| compound | space group | functional | result |
|---|---|---|---|
| Ca3Cu2Au9 | No. 71 | r2SCAN | electric field gradient V_zz at Cu 2.78 ×10²¹ V/m²; EFG asymmetry (Cu) 0.68; Cu quadrupolar coupling magnitude 14.8 MHz; highest NQR transition frequency for Cu 7.94 MHz |
| Pt4GeSi | No. 123 | r2SCAN | electric field gradient V_zz at Ge -2.46 ×10²¹ V/m²; EFG asymmetry (Ge) 0.00; Ge quadrupolar coupling magnitude 11.6 MHz; highest NQR transition frequency for Ge 1.94 MHz; electric field gradient V_zz at Si -0.87 ×10²¹ V/m²; EFG asymmetry (Si) 0.00 |
| NaPaOSe2 | No. 63 | r2SCAN | electric field gradient V_zz at O 1.16 ×10²¹ V/m²; EFG asymmetry (O) 0.31; O quadrupolar coupling magnitude 0.719 MHz; highest NQR transition frequency for O 0.212 MHz; electric field gradient V_zz at Se 3.80 ×10²¹ V/m²; EFG asymmetry (Se) 0.09 |
| ScZr3Sn2 | No. 115 | r2SCAN | electric field gradient V_zz at Sc -0.54 ×10²¹ V/m²; EFG asymmetry (Sc) 0.00; Sc quadrupolar coupling magnitude 2.85 MHz; highest NQR transition frequency for Sc 0.611 MHz; electric field gradient V_zz at Sn -3.43 ×10²¹ V/m²; EFG asymmetry (Sn) 0.15 |
| YAl3O6 | No. 15 | r2SCAN | electric field gradient V_zz at Y 8.28 ×10²¹ V/m²; EFG asymmetry (Y) 0.47 |
| KCdZnF6 | No. 149 | r2SCAN | electric field gradient V_zz at K -0.63 ×10²¹ V/m²; EFG asymmetry (K) 0.00; K quadrupolar coupling magnitude 0.926 MHz; highest NQR transition frequency for K 0.463 MHz; electric field gradient V_zz at Cd 5.87 ×10²¹ V/m²; EFG asymmetry (Cd) 0.00 |
| Sr4Sb2O | No. 11 | r2SCAN+rVV10 | electric field gradient V_zz at O -0.82 ×10²¹ V/m²; EFG asymmetry (O) 0.11; O quadrupolar coupling magnitude 0.507 MHz; highest NQR transition frequency for O 0.152 MHz |
| GaZr4Se8 | No. 166 | r2SCAN+rVV10 | electric field gradient V_zz at Ga 0.04 ×10²¹ V/m² |
| NaSrAcCl6 | No. 102 | r2SCAN+rVV10 | electric field gradient V_zz at Na 0.158 ×10²¹ V/m²; EFG asymmetry (Na) 0.56; Na quadrupolar coupling magnitude 0.397 MHz; highest NQR transition frequency for Na 0.209 MHz; electric field gradient V_zz at Sr 2.63 ×10²¹ V/m²; EFG asymmetry (Sr) 0.46 |
| C14H11BrO2S | No. 4 | r2SCAN+rVV10 | electric field gradient V_zz at S 15.9 ×10²¹ V/m²; EFG asymmetry (S) 0.49; S quadrupolar coupling magnitude 26.7 MHz; highest NQR transition frequency for S 13.9 MHz; electric field gradient V_zz at Br 76.2 ×10²¹ V/m²; EFG asymmetry (Br) 0.11 |
| Rb6OTe2 | No. 164 | r2SCAN+rVV10 | electric field gradient V_zz at Rb -7.64 ×10²¹ V/m²; EFG asymmetry (Rb) 0.61; Rb quadrupolar coupling magnitude 24.7 MHz; highest NQR transition frequency for Rb 13.1 MHz; electric field gradient V_zz at O 2.88 ×10²¹ V/m²; EFG asymmetry (O) 0.00 |
| Pd12Cu6Sb | No. 148 | r2SCAN | electric field gradient V_zz at Cu 0.68 ×10²¹ V/m²; EFG asymmetry (Cu) 0.78; Cu quadrupolar coupling magnitude 3.62 MHz; highest NQR transition frequency for Cu 1.98 MHz; electric field gradient V_zz at Sb 3.09 ×10²¹ V/m²; EFG asymmetry (Sb) 0.00 |